DFT results

At the optB88-vdW level, the (110) facet of fcc titanium (22.9-Å-thick slab) shows a workfunction of 3.56 eV. As measured, Ti (P63/mmc) has a work function of 4.3 eV (approximate value).
At the PBE+D3(BJ) level, Cl at the Se position (Cl$_\text{Se}$) in beta-gold monoselenide in C2/m, #12 (1-in-18 replacement) shows a mean density of states in a window of roughly ±0.4 eV centred on E$_{F}$ of 0.217 states/eV per atom.